Calculated properties

KAgF3 (potassium trifluoroargentate(II)) (Pnma, orthorhombic) / r²SCAN+SOC / D(E) averaged from about 0.4 eV below to about 0.4 eV above EF: 0.288 states/eV per atom
YSc3C2S2 (P3m1, trigonal), neutral point defect C_i, 32-atom cell / DFT (r2SCAN) / largest displacement of a host atom: 0.617 Å
(10-10) YScN2 surface (R-3m, rhombohedral), 3.8 Å film / hybrid DFT (HSE06) / calculated energy gap: 2.31 eV
K3Mn2O8 (R-3m, rhombohedral), neutral point defect V_O (5-fold site), 26-atom cell / DFT (r2SCAN) / D(E) averaged from about 0.4 eV below to about 0.4 eV above EF: 0.332 states/eV per atom / degree of spin polarisation around EF: 94.79 % / total spin magnetic moment of the cell: 4 Bohr magnetons / maximum spin magnetic moment on a single atom: 1.270 Bohr magnetons
BiSeO3Cl (P212121, orthorhombic), neutral point defect V_O (site 3 of 3), 24-atom cell, from the pure elements / DFT (PBEsol) / defect formation energy: 2.43 eV
RhCo3Pt, (11-20) surface slab, about 8 Å thick, with Ni for the outermost Rh / hybrid DFT (HSE06) / work function Φ: 4.29 eV
YNb2Pd9 (I4/mmm, tetragonal), point defect Zn_Pd (site 1 of 4), 1 in 18 / optPBE-vdW (remark: doubtful: it includes the strain energy of another functional's geometry) / ΔE_sub: 0.72 eV
CaPb2Br6, 2D sheet / rev-vdW-DF2 / electron affinity: 4.09 eV
ScInS2 (R-3m, rhombohedral), point defect Pb_In, 1 in 7 / DFT-LDA (remark: doubtful: it includes the strain energy of another functional's geometry) / ΔE_sub: 1.07 eV
(1 0 0) AgHg2AlSe4 surface (I-42m, tetragonal), 9.0 Å film / PBEsol+D3 (remark: doubtful: it includes the strain energy of another functional's geometry) / surface energy σ: 0.58 J/m^2
(1 0 1) Fe2PtPdNi2 surface (P4/mmm, tetragonal), 10.2 Å film / DFT-LDA / D(E) averaged from about 0.2 eV below to about 0.2 eV above EF: 1.123 states/eV per atom / degree of spin polarisation around EF: -65.66 % / maximum spin magnetic moment on a single atom: 3.071 Bohr magnetons
Ca2Cu4Zn3Al (P-4m2), neutral Ca vacancy, 30-atom cell, from the pure elements / DFT (r2SCAN) / defect formation energy: 3.10 eV